Calculated properties

r2SCAN with semicore states predicts that a Zn atom (bonded to 4 O at 1.89 to 2.07 Å) in low-density a-InGaZnO$_4$ (ρ = 5.53 g/cm³) (pristine, quenched model 5) (remark: such values missed their lab check; a learned potential made the glass) has a ⁶⁷Zn NMR quadrupolar coupling parameter C_Q of -20.1 MHz.